Task: estimate the DFT-r2SCAN result for MnPt₄Cu₄ (space group I4/mmm).
Answer: average interband contribution to Im(ε) in the 800–2500 nm range 35

Q: What does DFT-r2SCAN give for Ta₂Fe₃Si (space group P6₃/mmc)?
A: The unscreened Drude plasma frequency ħω_p is 2.44 eV, the minimum unscreened plasma energy over polarizations is 2.22 eV, the lowest plasmon energy is 21.42 eV, the fraction of incident sunlight absorbed by an opaque specimen is 40 %, the light transmittance τv of a 10 nm layer is 19 % and the width of the photon-energy range with hyperbolic dispersion is 0.00 eV.

Q: What does r2SCAN+rVV10 give for BaAg₂AuBr₈ (space group P-1)?
A: The average QTAIM charge of Ag is 0.60 e, the average QTAIM charge of Ba is 1.61 e, the average QTAIM charge of Au is 0.52 e and the average QTAIM charge of Br is -0.42 e.

Task: estimate the DFT-r2SCAN result for Sc3CuN (space group Imma) (remark: metallic, and in good metals electrons carry most of the heat).
Answer: B/G ratio 1.75, vl 6.91 km/s, shear sound velocity 3.94 km/s, average acoustic velocity 4.37 km/s, TD 514 K and minimum lattice contribution to the thermal conductivity 1.3 W/m·K

Q: What does r2SCAN+rVV10 give for Sb₈S₃ (space group R-3m)?
A: The interband part of Im ε(ω) at a photon energy of 3 eV is 23 and the interband part of Im ε(ω) at a photon energy of 5 eV is 6.3.

Task: estimate the DFT-r2SCAN result for Ra₃CdSi₂O₈ (space group P-3m1).
Answer: EFG tensor eigenvalue Vzz for Cd -2.03 ×10²¹ V/m², asymmetry parameter of the electric field gradient at Cd 0.00, EFG tensor eigenvalue Vzz for Si -2.48 ×10²¹ V/m² and asymmetry parameter of the electric field gradient at Si 0.00

Task: estimate the DFT-r2SCAN result for Dy₃Au₃Sb₄ (space group I-43d).
Answer: average volume of dysprosium atoms by Bader partitioning 17.3 Å3, average volume of gold atoms by Bader partitioning 24.8 Å3 and average volume of antimony atoms by Bader partitioning 28.7 Å3

Q: What does DFT-r2SCAN give for Zr₅Rh (space group P4/mmm)?
A: The average volume of zirconium atoms by Bader partitioning is 20.8 Å3 and the average volume of rhodium atoms by Bader partitioning is 23.1 Å3.